First-principles data

tetradymite-type Sb2SeTe2 / r2SCAN+rVV10 / average Sb Bader charge: 0.74 e / average Te Bader charge: -0.36 e / average Se Bader charge: -0.75 e